First-principles data

crystal	space group	case	theory	remark	result
the reaction CCO* → CO* + C* on Ir(111)	-	-	harmonic transition-state theory on RPBE//rev-vdW-DF2	-	200 °C forward rate constant, log10(k/s⁻¹) 7.1; 300 °C forward rate constant, log10(k/s⁻¹) 8.1; 400 °C forward rate constant, log10(k/s⁻¹) 8.7; log10 of the reverse rate constant in s⁻¹ at 300 °C, per site at unit coverages 1.9
clean m-ZrO2(-111)	-	C atom (in C5H7O2; bonded to 3 H and C; one of 2 alike) of reacted acetylacetone (enol) (split into C5H7O2 (on Zr) and H (on O)), coverage 0.75 × 10¹⁴ cm⁻²	HSE06 ΔSCF on r2SCAN+rVV10 geometries	its lab check passed, but had no case like this; other products may be lower	binding energy Eb of the carbon 1s level with respect to the vacuum level of the surface without adsorbates (calibrated to one measured line) 290.18 eV
a free-standing (101) film of 6 cation layers cut from polar orthorhombic (Pca21) HfO2	-	polar axis c, bare	r2SCAN+rVV10	not checked against measurements; it may have no barrier to the lower form; only metastable	mean d(M–O_2c) at the P⁺ surface 2.03 Å; mean Bader charge qB of μ_2-O at the surface on the positive side of the polarization -1.32 e; mean d(M–O_3c) at the P⁺ surface 2.16 Å; mean Bader charge qB of μ_3-O at the surface on the positive side of the polarization -1.31 e
MeOH adsorbed on bare AlN(10-10)	-	coverage 1.08 per nm², intact	r2SCAN+rVV10	at best metastable, as a reacted form is lower in r2SCAN+rVV10	net Bader charge of the adsorbate -0.05 e; shift in the local vacuum level above the surface upon adsorption -1.00 eV
Mo(NtBu)2(NMe2)2 adsorbed on Ru(0001), with a quarter layer of O in hcp hollows (2×2)	-	molecular adsorbate, areal density 0.57 nm⁻²	r2SCAN+rVV10	-	maximum change in C–H bond length upon adsorption 0.019 Å
a-SiO2 with an OH site density of 4.1 sites/nm²	-	reaction O-H* + MoF6 → O-MoF5* + HF at a full inhibitor layer of acetic acid (bound by AcOH + OH* → C2H3O2* + H2O; 3.4 per nm²), less one molecule per cell,, 1.45 nm² surface unit cell, gas-phase pressure of 10 Pa	transition-state theory on optB88-vdW//r2SCAN+rVV10	not checked against measurements; one patch of a glass that a learned potential made; the slab has a lower form; with estimated vibrations	log₁₀ of the net reaction rate per surface site (s⁻¹) at 250 °C, side reactions ignored -4.2; log₁₀ of the net reaction rate per surface site (s⁻¹) at 400 °C, side reactions ignored -3.2; log₁₀ of the net reaction rate per surface site (s⁻¹) at 550 °C, side reactions ignored -2.6
clean molybdenum (110) surface	-	reaction Hthd → C11H19O2* + H* (by C-H scission; Hthd = 2,2,6,6-tetramethyl-3,5-heptanedione (enol)), 1.54 nm² surface unit cell, gas-phase pressure of 10 Pa	transition-state theory on r2SCAN+rVV10	this method missed its lab check on sticking probabilities; assumes that the H is carried off; with estimated vibrations	log₁₀ of the net reaction rate per surface site (s⁻¹) at 150 °C, side reactions ignored 4.3; log₁₀ of the net reaction rate per surface site (s⁻¹) at 250 °C, side reactions ignored 4.2; log₁₀ of the net reaction rate per surface site (s⁻¹) at 350 °C, side reactions ignored 4.2; log₁₀ of the net reaction rate per surface site (s⁻¹) at 450 °C, side reactions ignored 4.2
AlI3 adsorbed on Cu(111)	-	-	detailed balance with unit sticking on rev-vdW-DF2	this method missed its lab check on binding energies	log10 of the desorption rate constant in s⁻¹ at 200 °C -7.8; log10 of the desorption rate constant in s⁻¹ at 300 °C -3.6; log10 of the desorption rate constant in s⁻¹ at 400 °C -0.6
SiCl(OH2) + Cl⁻ channel of DEA to gaseous SiCl2(OH2)	-	-	CCSD(T)//ωB97X-D3(BJ)	not checked against measurements	minimum energy thermochemically required for the reaction at 0 K 0.91 eV
boron nitride (BN)	F-43m	vacant N site, charge 0, spin 1/2, about D2d symmetry, nucleus: N with 4 B at 1.56 to 1.60 Å, 1.6 Å from the atom with the most spin, mean of 4 alike	r2SCAN on HSE06 geometries	in a test radical the isotropic part was over 25% off the all-electron value	isotropic ¹⁴N hfcc -1.95 MHz; ¹⁴N dipolar HFCC A_dip (A∥ = A_iso + 2A_dip) 0.32 MHz
amorphous InGaZnO4 (cooled at 270 K/ps)	-	O atom (neighbours Ga at 1.84 Å (which has 4 O), Ga at 2.00 Å (4 O), In at 2.21 Å (5 O); 2.5 Å from the defect) at an O vacancy (charge +1; the missing O was bonded to 1 In and 2 Ga; nearest metals Ga at 1.5 Å, Ga at 1.7 Å, In at 2.4 Å, In at 3.4 Å and In at 3.7 Å)	r2SCAN meta-GGA	a learned potential made the glass; this form is never the stable one in HSE06	s-orbital spin population in the atom's PAW sphere 0.015 electrons; atomic p spin population (PAW sphere) 0.081 electrons
gaseous Zr(NEtMe)3	-	name: tris(ethylmethylamido)zirconium	binary-encounter-Bethe (BEB) theory on Hartree-Fock orbitals with an ωB97M-V threshold	not checked against measurements; Hartree-Fock's electronic state may differ from DFT's	peak electron-impact TICS 36.1 Å²; incident electron energy at maximum ionization cross section 74 eV
the gas-phase reaction AlBrI2 → AlI2 + Br	-	-	ωB97M-V//PBE0-D3(BJ)	not checked against measurements	reaction enthalpy at 298 K 395.3 kJ mol⁻¹
a-Si3N4	-	reaction Si-N + NH3 → Si-NH2 + H-N of one molecule with one Si-N bond, one bond selected for low ETS, r = 1.8 Å, CN(attacked Si) = 4 N, CN(leaving N) = 3 Si, θ(Si–N–Si) = 114° and 115° relative to the bond	r2SCAN+rVV10	this method missed its lab check on reaction energies; a learned potential made the glass; other bonds change too; the attacked bond doesn't fully break	energy of the product minus that of the free molecule plus the empty glass 0.47 eV
reaction Cu(hfac)2* → Cu(hfac)* + hfac* on Al-terminated θ-CuAl2(001) precovered with 0.5 hfac per nm²	-	1.83 nm² cell, hfac: hexafluoroacetylacetonate	harmonic transition-state theory on optB88-vdW//rev-vdW-DF2	the same calculation in rev-vdW-DF2 missed its lab check on clean surfaces' barriers; an adsorbed state may be short-lived; it may split as it lands; the surface itself rearranges; no saddle was found on the path; may be too fast, as any rise to the separated fragments isn't counted	200 °C forward rate constant, log10(k/s⁻¹) 13.0; 300 °C forward rate constant, log10(k/s⁻¹) 13.1; 400 °C forward rate constant, log10(k/s⁻¹) 13.1
the gas-phase dissociative ionization e⁻ + TiBr3 → TiBr2⁺ + Br + 2 e⁻	-	-	r2SCAN-D4//ωB97X-D3(BJ)	not checked against measurements	minimum energy thermochemically required for the reaction at 0 K 11.82 eV
gas-phase reaction MoHBr4 → MoBr3 + HBr	-	-	PBE0-D3(BJ)	not checked against measurements	reaction enthalpy at 298 K 57.6 kJ mol⁻¹; ΔS(298 K, 1 bar) for the reaction 150 J/(mol K)
tungsten atom replacing iridium at the Σ3 [1-10](111) symmetric tilt grain boundary in IrAl of CsCl type	-	solute at the Ir site with the most free volume, 1 atom per 0.62 nm²	r2SCAN meta-GGA	not checked against measurements	energy of the segregated solute minus that of the solute on a substitutional site in bulk IrAl 0.37 eV
gas-phase dissociation MeCN → CH2CN + H	-	parent molecule: acetonitrile	CCSD(T)//ωB97X-D3(BJ)	not checked against measurements	bond dissociation energy at 0 K 4.09 eV
3C-SiC (F-43m) containing 3.0×10²¹ cm⁻³ of substitutional Sb_C (6.25% of the C sublattice)	-	periodic neutral impurities, r2SCAN lattice of the undoped host, spin-orbit coupling neglected	r2SCAN meta-GGA	the same calculation in HSE06 missed its lab check	m*_opt (undoped host, rigid bands, same electron concentration) 0.413 mₑ; rigid-band unscreened plasma energy of the pristine host at equal electron density 3.18 eV
a 3-atom Nb cluster on bare TiN(100)	-	lowest form found, unreacted with the surface	RPBE	the same calculation in r2SCAN+rVV10 missed its lab check	energy gain per atom on clustering of isolated adatoms (positive if clustering is favourable) 1.51 eV; energy required to detach a single atom from the cluster onto the bare surface as an isolated adatom 1.84 eV; energy per atom relative to the bulk metal 2.04 eV; E_bind per atom, free-atom reference (positive = stable) 4.35 eV
N_O defect in a-Ga-Zn-O (Ga/Zn = 2/1)	-	O site originally coordinated by two Ga at 1.83 and 1.94 Å and one Zn at 2.09 Å	r2SCAN meta-GGA	a learned potential made the glass; not checked against measurements, and a related check on crystals missed; one site in one model; includes a lasting rearrangement of the glass	trap level Et − Ev (+/−) 0.75 eV
diamond cubic elemental silicon	-	Pt at an interstitial site, charge +1, spin 1/2, about C2h symmetry, nucleus: Si with 4 Si at 2.34 to 2.36 Å, 2.34 Å from the atom with the most spin, mean of 2 alike	DD-PBE0 on HSE06 geometries	probably depends on the cell's size	Voronoi atomic spin population ρ 0.006 electrons
a single C adatom on Ti(0001)	-	-	DFT (PBEsol)	the program warned about an electronic state	closest Ti separation at the diffusion saddle point (lowest-barrier hop) 1.95 Å; height above the topmost atom of the clean surface at the saddle point of the lowest-barrier hop 0.94 Å; absolute value of the Hirshfeld-projected spin moment on the adatom, easiest-hop TS 0.00 Bohr magnetons
beta-gallium sesquioxide	-	Fe dopant on a Ga site, Ga sublattice position coordinated by 6 O atoms, mean separation 2.00 Å, total spin magnetization 4 μB (charge state +1), 5 μB (charge state 0)	r2SCAN + one-dimensional multiphonon theory with HSE06 coupling	the spin is unsure; other routes probably dominate; such values missed their lab check badly, and real capture can be far faster	electron-capture cross section of the +1 charge state at 300 K, direct multiphonon process 2.6e-22 cm²
4H-carborundum	-	pair made of antisite Si on the C sublattice and a vanadium dopant on a Si site, 4H polytype, charge +2, Cs symmetry, local vibrational mode: the highest of 5, mainly a stretch of C-Si	r2SCAN meta-GGA	may lie within the host's longitudinal optical band	fraction of the mode's kinetic energy on a C atom 1.77 Å from the defect's Si atom 0.59; mode kinetic energy fraction on the defect Si 0.23; vibration angle of the defect's Si atom with respect to the c-axis 72 degrees
TiH2F2 → TiHF2 + H (gas phase)	-	-	CCSD(T)//ωB97X-D3(BJ)	not checked against measurements	bond dissociation energy at 0 K 2.44 eV
amorphous In-Ga-Zn-O (In:Ga:Zn = 2:1:1)	-	O atom (bonded to 1 In, 1 Ga and 1 Zn; 2.99 Å from the defect) at an O vacancy (charge +2; the missing O was bonded to 1 In, 1 Ga and 2 Zn; nearest metals Zn at 1.9 Å, In at 2.4 Å, Zn at 2.8 Å, Ga at 2.8 Å and Ga at 3.6 Å)	LAK on r2SCAN geometries	such values missed their lab check; a learned potential made the glass; includes a lasting rearrangement of the glass	oxygen-17 quadrupolar coupling C_Q 5.12 MHz
isolated Cd⁰–Bi⁰ atom pair	-	lowest state found, V(r)/(Z_1Z_2e²/4πε_0r)	scalar-relativistic r2SCAN	not checked against measurements	screening function φ(0.9 Å) 0.00855; screening function φ(1 Å) 0.00608; screening function φ(1.1 Å) 0.00432
amorphous In-Zn-O with In:Zn = 1:3	-	O atom (neighbours In at 2.08 Å (which has 5 O), Zn at 2.12 Å (5 O), Zn at 2.15 Å (4 O), In at 2.21 Å (5 O); 2.87 Å from the defect) at an O vacancy (charge +2; the missing O was bonded to 2 In and 2 Zn; nearest metals In at 1.6 Å, Zn at 2.8 Å, In at 2.8 Å, Zn at 3.2 Å and Zn at 3.2 Å), convolved with a 1 eV broadening function, energies calibrated on the observed peak of ZnO	LAK with a full core hole on r2SCAN geometries	such values missed their lab check; a learned potential made the glass; includes a lasting rearrangement of the glass	O K-edge XANES onset energy at σ = 0.25 Mb 531.12 eV; E_centroid (O K-edge XAS, 528–548 eV) 538.09 eV; energy of the 1st of 3 peaks in the oxygen K-edge X-ray absorption spectrum 532.6 eV; O K-edge absorption peak energy (2nd of 3 peaks) 534.8 eV; O K-edge photoabsorption peak location (no. 3 of 3) 538.2 eV
the gas-phase ion-pair formation e⁻ + SnCl2(NCMe) → SnCl2⁻ + MeCN⁺ + e⁻	-	NCMe: acetonitrile	B2GP-PLYP-D3(BJ)//ωB97X-D3(BJ)	not checked against measurements	minimum energy thermochemically required for the reaction at 0 K 11.13 eV
SiO2 on Si0.75Ge0.25(001) strained to Si	-	Si atom (bonded to 1 H at 1.47 Å and 3 O at 1.61 to 1.64 Å; 3.6 Å into the amorphous SiO2 from the interface) in a stack	r2SCAN ΔSCF on HSE06 geometries	atoms' shifts narrowly missed their lab check; one small model of the interface; the alloy is an ordered stand-in; the frozen core made Si's shifts 12% too large in test molecules; includes this model's interface dipole	core-level shift (CLS) of Si 2p from its mean binding energy at interior sites of the Si0.75Ge0.25 3.75 eV